Computed values

Within HSE06 ΔSCF on r2SCAN+rVV10 geometries, a C atom (in CF2; bonded to 2 F, and to O and Si of the surface) of reacted CF2 (turned into CHF2O (with OH from the slab, on Si)) on α-quartz SiO2(0001) with 9.7 geminal silanols per nm² (coverage 0.70 per nm²) (remark: its lab check passed, but had no case like this; other products may be lower) is found to have a C 1s BE (vs. E_vac of the adsorbate-free surface, one-point calibration to experiment) of 296.21 eV.